Simulation summary

* NbO6RaSrY (C2/c, #15): r²SCAN formation energy -3.33 eV per atom
* Mg2NiY (Cmcm, #63): r²SCAN formation energy -0.21 eV per atom
* La6RuIn2 (P-62m): r²SCAN formation energy -0.41 eV per atom
* Ca2GaSi3 (Fmmm, #69): r²SCAN formation energy -0.43 eV per atom
* BeCl4RbTl (P21/m, #11): r2SCAN+rVV10 formation energy -1.80 eV per atom
* BaCoNpO6 (P312, #149): r2SCAN+U formation energy -2.34 eV per atom
* InTa3V8 (P3m1, #156): r²SCAN formation energy -0.04 eV per atom
* CeTcAsN (P4/nmm): r²SCAN formation energy -1.07 eV per atom